Computed values

When PtNi4 (I4/m) (-1.5% uniaxial strain along [110]) is calculated with DFT-PBEsol, the electronic density of states near the Fermi level (within about 0.2 eV) is 1.478 states/eV per atom, the spin polarization near the Fermi level is -72.75 %, the maximum spin magnetic moment on a single atom is 0.670 μ_B, the strain energy is 1.802 meV/atom and the axial stress under uniaxial loading (tensile positive) is -3.434 GPa.